First-principles data

Task: estimate the PBEsol result for the (100) face of InPd2Th2 in No. 127 (11.7 Å thick layer).
Answer: surface energy 1.6 J/m2